Hf4CN3 in #65
functional: GGA-PBEsol
DOS near EF (about ±0.2 eV): 0.250 states/eV per atom

In2Sb2Se3Te3 in Imm2, -1% uniaxial strain along [001]
functional: r²SCAN
remark: doubtful
DOS near EF (about ±0.2 eV): 0.349 states/eV per atom

VMoS2Se2 in P-6m2, at 3 GPa
functional: DFT-LDA
DOS near EF (about ±0.2 eV): 0.540 states/eV per atom
largest single-site spin moment (m_max): 0.000 Bohr magnetons
spin polarization around the Fermi energy: -6.34 %

Sn2SiGe3 in #44, +0.5% biaxial strain in the (001) plane
functional: rSCAN
DOS near EF (about ±0.2 eV): 0.026 states/eV per atom

PdCoOTe in #160, on the lattice of PdCoOSe
functional: GGA-PBE
DOS near EF (about ±0.2 eV): 0.602 states/eV per atom
avg. Fermi velocity vF: 3.101 10⁵ m/s
spin polarization around the Fermi energy: -30.27 %
largest single-site spin moment (m_max): 1.914 Bohr magnetons

NiFeCo in #107
functional: GGA-PBE
DOS near EF (about ±0.2 eV): 1.131 states/eV per atom
avg. Fermi velocity vF: 2.579 10⁵ m/s
spin polarization around the Fermi energy: -70.75 %
largest single-site spin moment (m_max): 2.630 Bohr magnetons
orientationally averaged unscreened plasma frequency: 6.018 eV
in-plane Drude plasma frequency: 6.127 eV

WNbMo2 in P2/m
functional: revPBE
DOS near EF (about ±0.2 eV): 0.460 states/eV per atom
avg. Fermi velocity vF: 7.505 10⁵ m/s

LaPd5 in #191
functional: DFT-LDA
DOS near EF (about ±0.2 eV): 0.803 states/eV per atom